Simulation summary

Calculations on Mo2IrSi3 (P4/mmm) ((110) biaxial strain, ε = +2%) with DFT (PBEsol) yield a lowest zone-center optical phonon frequency (negative if imaginary) of 52.71 cm-1.

Calculations on MoSTe (R3m) with evGW0@r2SCAN yield a calculated lowest direct band-gap energy E_dir of 1.866 eV.

Calculations on AgCuAl6 (Cmmm) with PET-OMAD-S (machine-learned potential) yield a GH of 32.82 GPa, a polycrystalline Young's modulus (Hill) of 87.17 GPa, a VRH Poisson's ratio of 0.328, a longitudinal wave speed cL in a polycrystal of 5.341 km/s, an aggregate shear-wave velocity VS of 2.702 km/s and a ΘD (elastic) of 362.6 K.

With DFT (PBEsol), we obtain for AgNi (Pm-3m) a bulk modulus B of 159 GPa.